MgTe₃Zn₂ (Cc)
functional: G0W0 with spin-orbit coupling
calculated E_g: 2.74 eV

thorium dodecaboride (Fm3̄m)
functional: r2SCAN+rVV10
magnetic moment: 0.00 μB/atom

ordered Hf₀.₈Ti₀.₂C (I4/m)
functional: r²SCAN
formation energy from the elements: -1.03 eV/atom

LiSbTe₂ (R3̄m), V_Te⁰ center, Te-rich limit
functional: r2SCAN+rVV10
defect formation energy: 1.78 eV

cubic ZrO2 (Fm-3m)
functional: HSE06
calculated E_g: 4.98 eV
experiment: band gap 5.8 eV (cubic fluorite, indirect)

half-Heusler PtSnTi
functional: HSE06
calculated direct band gap: 2.20 eV
calculated band gap with SOC: 1.26 eV

ordered AgInSe₁.₅S₀.₅ (C2)
functional: r2SCAN+rVV10
bulk modulus: 36 GPa

Ca3TeO6 (P21/c), (10-2) surface
functional: band alignment in G0W0 (on r2SCAN's bands)
remark: about 1.8 eV more on a face of like energy
ionization energy (G0W0): 6.45 eV
EA (G0W0): 0.04 eV

ordered Hf₀.₅Ti₀.₅N (R3̄m), Gaᵢ center
functional: r²SCAN
remark: with one N atom pushed out of its site, with the framework broken
Ga binding energy (one added atom): -8.85 eV

Zr2V3Si4 (P21/c), face: (1 0 0)
functional: r²SCAN
average surface energy of the equilibrium crystal shape: 2.29 J m⁻²
percentage of total facet area from the dominant form in the equilibrium morphology: 19 %
flatness of the crystal's equilibrium form: 1.08
particle elongation (Gibbs–Wulff construction): 1.02
sphericity Ψ of the equilibrium particle shape: 0.96
formation energy of a 5-nanometer particle: -0.567 eV/atom

B₂Co₉Si₄ (I4̄2m), Hᵢ center
functional: r²SCAN
H binding energy (one added atom): -0.24 eV
change in cell volume induced by one extra hydrogen atom: 2.3 Å^3
ΔM_tot of the cell on adding one H atom: 0.08 μ_B
net magnetic moment reduction caused by one added H atom: -0.08 μ_B

Ge₃La₈SbTe₄ (R3̄m)
functional: r2SCAN+rVV10
mean atomic volume: 33.0 Å³/atom

Hf6Rh7Al16 (Fm-3m)
functional: PBEsol
shear modulus: 74 GPa
Young's modulus E: 192 GPa

MgZnO2 (Pna21), (320) surface
functional: r2SCAN+rVV10
surface energy: 1.52 J m⁻²

AgAsS₂ (R3̄)
functional: r²SCAN
ρ: 4.64 g/cc
ΔE vs. competing phases: -8 meV per atom
cohesive energy (E_coh): 3.07 eV/atom
experiment: density 4.77 g/cm³ (trechmannite, synthetic, X-ray density)

Co₄GaGe₃ (R3)
functional: r²SCAN
remark: 66% if the elements aren't told apart
percentage of total facet area from the dominant form in the equilibrium morphology: 36 %

(101) MnP₂W surface (P2₁/m), slab: large
functional: RPBE
E_ad of H using RPBE: -0.14 eV
E_ad of Cl using RPBE: -0.55 eV
DFT-RPBE ΔΔE_ads(H − Cl): 0.41 eV

Co₃In₂O₈ (C2/m)
functional: r²SCAN
remark: the magnetic order is undecided
magnetic moment: 0.08 μB/atom

Mg₂Mn₂Nb₂O₉ (P3̄c1)
functional: r²SCAN
maximum atomic magnetic moment μ_max: 4.10 μ_B
μ_0M_s: 0.00 T
ferromagnetic stabilization energy relative to the lowest competing magnetic order: -47 meV per magnetic atom

Ag₃Hf₂₀PbSn₁₂ (P3̄1m)
functional: r²SCAN
magnetic moment: 0.00 μB/atom

CaHg₂Te₃ (Cc)
functional: r2SCAN+rVV10
magnetic moment: 0.00 μB/atom

(111̄) Ru₂Y₅ surface (C2/c)
functional: r²SCAN
electron work function: 3.04 eV

O₅Pb₂Zn (Cmcm)
functional: HSE06
calculated E_g: 0.83 eV

(011̄2) BiSbSnZn surface (R3m)
functional: RPBE
surface energy: 0.28 J m⁻²

α-Sr2VO4 (I4/mmm), element: V
functional: PBEsol+U+V (U and V by linear response)
PBEsol+U+V max. site moment: 0.79 μ_B

Er2MgS4 (Fd-3m)
functional: HSE06
remark: 4f levels left out
calculated direct band gap: 2.79 eV

FeO₁₁V₃Zn₂ (P1̄)
functional: r2SCAN+U
calculated E_g: 2.44 eV

NiSe₄V₂ (P3̄m1)
functional: r2SCAN+rVV10
calculated E_g: 0.00 eV

F₁₆Mn₇ (P1̄)
functional: r2SCAN+U
magnetic moment: 1.00 μB/atom

Mg2Au5 (C2/c)
functional: r²SCAN
mean atomic volume: 17.4 Å³/atom

(101) SrTe₃Zr surface (Pnma)
functional: r2SCAN+rVV10
surface energy: 0.41 J m⁻²

V2P (Pnma)
functional: r2SCAN+rVV10
bulk modulus: 223 GPa